Calculated properties

According to HSE06, LuSc2AlO6 [R3] (remark: doubtful: it includes the strain energy of another functional's geometry) has an energy of mixing ΔE_mix (reference states: LuSc₃O₆ and LuAl₃O₆, both in space group R3) of 41.35 meV per atom.